DFT results

PBEsol ΔSCF on r2SCAN+rVV10 geometries gives a C atom (bonded to 3 H and N; one of 8 alike) of intact adsorbed Ti(NMe2)4 on bare Ru(0001) slab (coverage = 0.99/nm2) (remark: its lab check passed, but had no case like this) a BE(C 1s) relative to the Fermi edge with single-line experimental calibration of 285.31 eV.
r2SCAN+rVV10 gives a wurtzite Al₀.₆₇Sc₀.₃₃N(0001) capacitor with short-circuited Ir(111) electrodes (film: 8 cation layers, single domain, alloy ordering: zigzag minority-cation chains, electrodes: FCC Ir strained to film, interfaces: abrupt) (remark: the same calculation in HSE06 missed its lab check) an electron barrier height for polarization directed away from the interface of 1.57 eV, an electron Schottky barrier height with polarization pointing toward the interface of 2.01 eV, a p-type Schottky barrier with polarisation pointing away from the interface of 1.75 eV and a Φp (P pointing toward the interface) of 1.31 eV.